First-principles data

1. WMoS4 [#187]: r2SCAN+rVV10 mean atomic volume 18.1 A^3/atom